{"compound": "InTe", "space_group": "Fm-3m", "system": "(001) surface, 9.2 Å film", "method": "DFT-PBEsol", "density of states within about 0.2 eV of the Fermi level [states/eV per atom]": 0.400}
{"compound": "NbSi6Ta2", "space_group": "#21", "system": "(001) surface, 13.2 Å film", "method": "rev-vdW-DF2", "calculated band gap [eV]": 0.00}
{"compound": "HfMoSi", "space_group": "#62", "system": "(010) surface, 6.9 Å film", "method": "DFT-PBEsol", "calculated band gap [eV]": 0.00}
{"compound": "Mg4O3S", "space_group": "#221", "method": "DFT-PBE", "remark": "doubtful: the cell and its end members may not have kept one structure", "energy of mixing from MgO and MgS in the Fm-3m structure [meV/atom]": 318.7}
{"compound": "CN3Zr4", "space_group": "#221", "method": "DFT-PBEsol", "density of states within about 0.4 eV of the Fermi level [states/eV per atom]": 0.285, "energy of mixing from ZrN and ZrC in the Fm-3m structure [meV/atom]": -33.51}
{"compound": "MoS4W", "space_group": "#12", "system": "two-dimensional (2D) nanosheet, 1 layer", "method": "DFT-PBE", "electron affinity [eV]": 3.89}
{"compound": "PtSe4Zr", "space_group": "#10", "method": "DFT-r2SCAN", "remark": "doubtful: so small a gap may close between the k-points", "calculated band gap [eV]": 0.09}
{"compound": "Al5CuNiPt2", "space_group": "#156", "method": "MACE-MPA-0 (machine-learned potential)", "volume [Å³ per atom]": 16.6}